Calculated properties

When O at an interstitial site in amorphous InGaZnO$_{4}$ formed by cooling at 270 K/ps (at a site where it rests at charge 0 as a peroxide ion, with O bonded to Ga at 1.84 Å, Zn at 2.01 Å, and O bonded to In at 2.13 Å) is calculated with HSE06 (relaxed in HSE06) (remark: a learned potential made the glass; not checked against measurements, and a related check on crystals missed; the RPA puts such levels lower in energy; one site in one model), the transition level below conduction band (0/-2) is 1.02 eV.
When O interstitial in amorphous In-Ga-Zn-O (In:Ga:Zn = 2:1:3) (at a site where it rests at charge 0 as a peroxide ion, with O bonded to In at 2.16 Å, In at 2.25 Å, In at 2.29 Å, and O bonded to Zn at 2.07 Å, Zn at 2.10 Å) is calculated with DD-PBE0 (remark: a learned potential made the glass; not checked against measurements, and a related check on crystals missed; a single hole may be bound too weakly; one site in one model; includes a lasting rearrangement of the glass; a lower form of another sort isn't counted), the transition level below conduction band (-1/-2) is 1.58 eV and the transition level above valence band (-1/-2) is 1.44 eV.
We ran HSE06 (relaxed in HSE06) on interstitial O in amorphous In-Ga oxide (In:Ga = 3:1) (at a site where it rests at charge 0 as a peroxide ion, with O bonded to In at 2.11 Å, In at 2.13 Å, and O bonded to In at 2.12 Å, Ga at 2.14 Å) (remark: a learned potential made the glass; not checked against measurements, and a related check on crystals missed; one site in one model) and found that its transition level below conduction band (-1/-2) is 1.20 eV and its transition level above valence band (-1/-2) is 1.09 eV.
We ran DFT-HSE06 on O vacancy in amorphous In–Ga–Zn–O with a cation ratio In:Ga:Zn of 3:1:1 (168-atom sample no. 6) (remark: a learned potential made the glass; not checked against measurements; the RPA puts such levels lower in energy) and found that its transition level below conduction band (+2/0, between each charge's most stable site) is -0.37 eV.
We ran DD-PBE0 on interstitial O in non-crystalline In$_{2}$O$_{3}$ (at a site where it rests at charge 0 as a peroxide ion, with O bonded to In at 2.13 Å, and O bonded to In at 2.11 Å, In at 2.17 Å) (remark: a learned potential made the glass; not checked against measurements, and a related check on crystals missed; a single hole may be bound too weakly; one site in one model; includes a lasting rearrangement of the glass) and found that its transition level below conduction band (0/-1) is 0.40 eV, its transition level below conduction band (-1/-2) is 1.09 eV, its transition level above valence band (0/-1) is 2.26 eV and its transition level above valence band (-1/-2) is 1.58 eV.
We ran DFT-HSE06 on O interstitial in amorphous In-Ga-Zn-O (In:Ga:Zn = 10:1:1) (at a site where it rests at charge 0 as a peroxide ion, with O bonded to Ga at 1.87 Å, In at 2.24 Å, and O bonded to In at 2.21 Å, In at 2.30 Å) (remark: a learned potential made the glass; not checked against measurements, and a related check on crystals missed; the RPA puts such levels lower in energy; one site in one model) and found that its transition level below conduction band (0/-2) is 0.30 eV.
We ran DFT-HSE06 on N on O's site in amorphous In-Ga-Zn oxide (In:Ga:Zn = 1:1:4) (at an O site originally bonded to Ga at 1.84 Å, Ga at 1.88 Å, Zn at 2.02 Å, Zn at 2.25 Å) (remark: a learned potential made the glass; not checked against measurements, and a related check on crystals missed; a single hole may be bound too weakly; one site in one model; includes a lasting rearrangement of the glass) and found that its transition level below conduction band (0/-1) is 1.00 eV and its transition level above valence band (0/-1) is 1.35 eV.
When interstitial H in amorphous In-Zn oxide (In:Zn = 2:1) (168-atom sample no. 8) is calculated with HSE06 (relaxed in HSE06) (remark: a learned potential made the glass; not checked against measurements; the RPA puts such levels lower in energy; corrected for the glass's own relaxation), the transition level below conduction band (+1/-1, between each charge's most stable site, counting only the hydride at -1) is -1.31 eV and the transition level below conduction band (+1/-1, between each charge's most stable site) is -0.96 eV.
We ran DD-PBE0 on amorphous indium gallium oxide (In:Ga = 1:5 in atomic ratio) with interstitial oxygen (at a site where it rests at charge 0 as a peroxide ion, with O bonded to Ga at 1.88 Å, In at 2.13 Å, and O bonded to Ga at 1.86 Å) (remark: a learned potential made the glass; not checked against measurements, and a related check on crystals missed; a single hole may be bound too weakly; one site in one model; includes a lasting rearrangement of the glass) and found that its transition level below conduction band (-1/-2) is 2.20 eV and its transition level above valence band (-1/-2) is 2.13 eV.
We ran DFT-r2SCAN on oxygen vacancy in amorphous In–Zn–O (In:Zn = 1:1) (162-atom sample no. 6) (remark: a learned potential made the glass; not checked against measurements; the RPA puts such levels lower in energy; the neutral vacancy may ionise in a larger cell) and found that its transition level below conduction band (+2/0, between each charge's most stable site) is -0.42 eV.
We ran HSE06 (relaxed in HSE06) on interstitial H in amorphous In-Ga-Zn oxide (In:Ga:Zn = 4:1:1) (174-atom sample no. 1) (remark: a learned potential made the glass; not checked against measurements; the RPA puts such levels lower in energy) and found that its transition level below conduction band (+1/-1, between each charge's most stable site, counting only the hydride at -1) is -1.27 eV and its transition level below conduction band (+1/-1, between each charge's most stable site) is -0.92 eV.
We ran DFT-HSE06 on amorphous indium gallium oxide (In:Ga = 1:2 in atomic ratio) with interstitial hydrogen (mean over sites) (remark: a learned potential made the glass; not checked against measurements; the RPA puts such levels lower in energy) and found that its transition level below conduction band (+1/-1, counting only the hydride at -1) is -0.74 eV.
We ran DFT-HSE06 on one N atom replacing one O atom in amorphous In-Ga-Zn oxide (In:Ga:Zn atomic ratio 2:3:1) (at an O site originally bonded to Ga at 1.87 Å, Ga at 2.04 Å, In at 2.26 Å, In at 2.41 Å) (remark: a learned potential made the glass; not checked against measurements, and a related check on crystals missed; a single hole may be bound too weakly; one site in one model; may include the glass's own relaxation) and found that its transition level below conduction band (+1/0) is 1.25 eV, its transition level below conduction band (0/-1) is 1.24 eV, its transition level above valence band (+1/0) is 1.42 eV and its transition level above valence band (0/-1) is 1.43 eV.
We ran DFT-HSE06 on H interstitial in amorphous In-Ga-Zn-O (In:Ga:Zn = 1:4:1) (mean over samples) (remark: a learned potential made the glass; not checked against measurements; the RPA puts such levels lower in energy) and found that its transition level below conduction band (+1/-1, between each charge's most stable site, counting only the hydride at -1) is -0.49 eV.
When one F atom replacing one O atom in amorphous In-Ga-Zn oxide (In:Ga:Zn atomic ratio 1:1:2) (at an O site originally bonded to Ga at 1.82 Å, Zn at 1.96 Å, Zn at 1.97 Å) is calculated with DFT-r2SCAN (remark: a learned potential made the glass; not checked against measurements; one site in one model; in a larger cell the conduction band may take its electrons), the transition level below conduction band (+1/-1) is -1.14 eV.
When amorphous indium gallium oxide (In:Ga = 2:1 in atomic ratio) with interstitial hydrogen (180-atom sample no. 3) is calculated with DFT-r2SCAN (remark: a learned potential made the glass; not checked against measurements; the RPA puts such levels lower in energy), the transition level below conduction band (+1/-1, between each charge's most stable site, counting only the hydride at -1) is -1.34 eV.
We ran HISS on a hole-induced peroxide defect (self-trapped holes, net charge +2) in amorphous In-Ga-Zn oxide of atomic ratio In:Ga:Zn = 1:2:1 (on atoms within a few Å of an O site at the top of the valence band, originally bonded to Ga at 1.78 Å, Zn at 1.96 Å, In at 2.02 Å) (remark: a learned potential made the glass; not checked against measurements, and a related check on crystals missed; one site in one model; includes a lasting rearrangement of the glass) and found that its transition level below conduction band (+2/0) is 2.35 eV and its transition level above valence band (+2/0) is 1.37 eV.
We ran HSE06 (relaxed in HSE06) on interstitial O in amorphous In-Ga-Zn oxide (In:Ga:Zn = 3:2:1) (at a site where it rests at charge 0 as a peroxide ion, with O bonded to Ga at 1.86 Å, In at 2.18 Å, and O bonded to Ga at 2.16 Å, In at 2.17 Å) (remark: a learned potential made the glass; not checked against measurements, and a related check on crystals missed; the RPA puts such levels lower in energy; one site in one model) and found that its transition level below conduction band (0/-2) is 0.60 eV.
We ran DFT-HSE06 on N on O's site in amorphous In-Ga-Zn oxide (In:Ga:Zn = 1:3:2) (at an O site originally bonded to Ga at 1.89 Å, Zn at 1.99 Å, Zn at 1.99 Å, Zn at 2.00 Å) (remark: a learned potential made the glass; not checked against measurements, and a related check on crystals missed; the RPA puts such levels lower in energy; one site in one model) and found that its transition level below conduction band (+1/-1) is 0.93 eV.
When self-trapped holes (a peroxide at charge +2) in amorphous In-Ga-Zn oxide (In:Ga:Zn = 2:1:1) (on atoms within a few Å of an O site at the top of the valence band, originally bonded to Ga at 1.84 Å, Zn at 1.87 Å, Zn at 1.89 Å) is calculated with DFT-HSE06 (remark: a learned potential made the glass; not checked against measurements, and a related check on crystals missed; one site in one model), the transition level below conduction band (+2/0) is 1.28 eV and the transition level above valence band (+2/0) is 0.84 eV.
When one N atom replacing one O atom in amorphous In-Ga-Zn oxide (In:Ga:Zn atomic ratio 3:1:2) (at an O site originally bonded to Zn at 1.94 Å, Ga at 1.95 Å, Zn at 2.06 Å, In at 2.24 Å) is calculated with DFT-r2SCAN (remark: a learned potential made the glass; not checked against measurements, and a related check on crystals missed; a single hole may be bound too weakly; one site in one model; may include the glass's own relaxation), the transition level below conduction band (+1/0) is 0.39 eV, the transition level below conduction band (0/-1) is 0.75 eV, the transition level above valence band (+1/0) is 0.59 eV and the transition level above valence band (0/-1) is 0.23 eV.
We ran HISS on F on O's site in amorphous Ga2O3 (at an O site originally bonded to Ga at 1.86 Å, Ga at 1.89 Å, Ga at 1.96 Å) (remark: a learned potential made the glass; not checked against measurements; one site in one model; includes a lasting rearrangement of the glass) and found that its transition level below conduction band (+1/-1) is 0.24 eV.
We ran HSE06 (relaxed in HSE06) on N on O's site in amorphous In-Ga-Zn oxide (In:Ga:Zn = 2:1:2) (at an O site originally bonded to Zn at 1.98 Å, In at 2.08 Å, In at 2.09 Å) (remark: a learned potential made the glass; not checked against measurements, and a related check on crystals missed; the RPA puts such levels lower in energy; one site in one model) and found that its transition level below conduction band (+1/-1) is 0.74 eV.
When the N-for-O substitution in amorphous Ga-Zn oxide with 2 Ga to every 1 Zn (at an O site originally bonded to Ga at 1.86 Å, Ga at 1.92 Å, Ga at 2.02 Å) is calculated with HSE06 (relaxed in HSE06) (remark: a learned potential made the glass; not checked against measurements, and a related check on crystals missed; one site in one model), the transition level below conduction band (0/-1) is 1.47 eV and the transition level above valence band (0/-1) is 1.32 eV.